Computed values

the reaction RhCl(PF3)2* + AlH2* → Rh(PF3)2* + AlH2Cl* on Rh(111) | rev-vdW-DF2 | length of the breaking Rh-Cl bond in the transition state: 2.67 Å | Cl-Al separation at the saddle point for the nascent bond: 2.75 Å | transition-state imaginary-mode wavenumber with immobile slab atoms, sign dropped: 68 cm⁻¹ | q_ads(TS), net Bader charge: 0.58 e | change in forward activation energy on including zero-point energy: -0.01 eV